Simulation summary

With optB86b-vdW on r²SCAN geometries, we obtain for dissolved Ta in NbSi2 (space group P6222) (rich limits set by the pure elements or spontaneous vacancies, ignoring other compounds) (remark: the same calculation in r2SCAN missed its lab check; this route is in doubt) an equilibrium activation energy of diffusion by Nb vacancies, from its most stable site (Nb-rich) of 8.49 eV and an equilibrium activation energy of diffusion by Nb vacancies, from its most stable site (Si-rich) of 6.89 eV.

Calculations on dissolved Bi in Nb2N (space group P-31m) (rich limits set by the pure elements or spontaneous vacancies, ignoring other compounds) with optB86b-vdW on r²SCAN geometries (remark: the same calculation in r2SCAN missed its lab check; this route is in doubt) yield an equilibrium activation energy of diffusion by Nb vacancies, from its most stable site (Nb-rich) of 5.59 eV and an equilibrium activation energy of diffusion by Nb vacancies, from its most stable site (N-rich) of 4.01 eV.

Calculations on dissolved Pd in NbN (space group P-6m2) (rich limits set by the pure elements or spontaneous vacancies, ignoring other compounds) with r2SCAN meta-GGA (remark: this method missed its lab check) yield an equilibrium activation energy of diffusion by Nb vacancies, from its most stable site (Nb-rich) of 5.65 eV and an equilibrium activation energy of diffusion by Nb vacancies, from its most stable site (N-rich) of 3.00 eV.